First-principles data

F-terminated wurtzite ZnO(10-10) with 11.9 F/nm², reaction Zn(OiPr)* + F* → Zn vacancy + ZnF(OiPr)(g) at a top Zn atom (originally bonded to 4 F and 1 O), 1.34 nm² surface cell
functional: r²SCAN+rVV10
remark: not checked against measurements; the surface is metastable, as it has a lower form
E_des of the etch product: 3.32 eV

B-Ta2O5 (C2/c), Rh on Ta's site, with the pure elements as reservoirs
functional: r²SCAN with HSE06 band edges
remark: not checked against measurements
formation energy for E_F in the middle of the band gap: 8.77 eV
preferred defect charge q with the electron chemical potential at mid-gap: -2 e

single gas-phase pair of neutral Si and Rb atoms, lowest state found, referenced to the free atoms
functional: scalar-relativistic PBE0
remark: not checked against measurements
pair interaction energy at an interatomic distance of 0.2 Å: 9744.5 eV
pair interaction energy at an interatomic distance of 0.25 Å: 6034.3 eV
pair interaction energy at an interatomic distance of 0.3 Å: 3925.2 eV
pair interaction energy at an interatomic distance of 0.35 Å: 2685.8 eV
pair interaction energy at an interatomic distance of 0.4 Å: 1924.6 eV
pair interaction energy at an interatomic distance of 0.45 Å: 1428.1 eV

baddeleyite (ZrO2), directionally averaged
functional: r²SCAN + Boltzmann transport (3- and 4-phonon scattering)
remark: not checked against measurements; the host's anharmonic force constants fit less well than usual
lattice thermal conductivity at room temperature without isotope scattering: 10.9 W m⁻¹ K⁻¹

Ni(CH2CHCH2)2* + O* -> Ni(CH2CHCH2)(CH2CHCH)* + OH* on Ni (111)
functional: rev-vdW-DF2
remark: this method puts whole depositions too far uphill
energy of reaction with all species adsorbed separately: -0.25 eV

amorphous SiO2 with 4.1 OH per nm², reaction [C2H2O2]H* + RuO4 → [C2H2O2]ORuO2(OH)* at a full inhibitor layer of acetic acid (bound by AcOH + OH* → C2H3O2* + H2O; 3.4 per nm²), less one molecule per cell,, 1.45 nm² cell
functional: r²SCAN+rVV10
remark: not checked against measurements; one patch of a glass that a learned potential made; the slab has a lower form
energy of the transition state with respect to the separated reactants: 0.74 eV
barrier height measured from the adsorbed state: 1.29 eV
reaction energy to the adsorbed products, relative to the separated reactants: -1.28 eV

Pt(111) with 8.4 F/nm² on the terrace, etch step *PtF5 + *F → PtF6(g) (the Pt is an adatom, and takes F from the terrace), 1.07 nm² surface cell
functional: RPBE//r²SCAN+rVV10
remark: not checked against measurements; the open-shell product is less sure
negative of the adsorption energy of the gaseous product in its most stable adsorbed form found: 1.05 eV

clean RuAl(110) surface, O atom (bonded to C, and to Ru of the surface; one of 2 alike) of intact adsorbed Co(CO)3(NO), adsorbed at an areal density of 1.00/nm²
functional: r²SCAN ΔSCF on r²SCAN+rVV10 geometries
remark: its lab check passed, but had no case like this; at best metastable, as a reacted form is lower
O 1s core-level binding energy relative to E_F (calibrated against one experimental peak): 530.85 eV